Simulation summary

compound	system	theory	remark	stable charge state q at E<sub>F</sub> = E<sub>V</sub> (amorphous InGa<sub>3</sub>Zn<sub>2</sub>O<sub>8</sub>) [e]	stable charge state at the CBM of amorphous InGa<sub>3</sub>Zn<sub>2</sub>O<sub>8</sub> [e]
gallium interstitial close to the amorphous Al<sub>2</sub>O<sub>3</sub>/amorphous InGa<sub>3</sub>Zn<sub>2</sub>O<sub>8</sub> interface	5.2 Å into the amorphous Al2O3 from interface 2, bonded to 4 O at charge +3, bonded to 1 O at charge +1	TASK	one site in one model; shallow levels aren't counted	3	1
oxygen interstitial close to the amorphous HfO<sub>2</sub>/amorphous InGa<sub>3</sub>Zn<sub>2</sub>O<sub>8</sub> interface	2.5 Å into the amorphous HfO2 from interface 1, bonded to 2 Hf + 1 O at charge +2, bonded to 3 Hf + 1 Zn at charge -2	TASK	one site in one model; shallow levels aren't counted; includes a wider rearrangement of the stack; the defect moves or rebonds away from this site; its depth differs with its charge	2	-2